Calculated properties

Compound	Symmetry	Theory	Theoretical least direct gap [eV]	Density [g/cm³]	Energy above competing phases [meV/atom]
Ga3F8	C2/c, #15	PBE0	4.55	4.33	24